First-principles data

At the PBE+D3(BJ) level, a 2D sheet of Nb2 Pd1 S6 (C2/m) (2 layers) shows a density of states within about 0.2 eV of the Fermi energy of 0.167 states/eV per atom.